Formula & Space group & Theory & Remark & Energy of mixing from Li2ClBr and Na2ClBr in the P-4m2 structure [meV/atom] \\
\hline
BrClLiNa & Pmm2, #25 & WC & doubtful: it includes the strain energy of another functional's geometry & 10.26 \\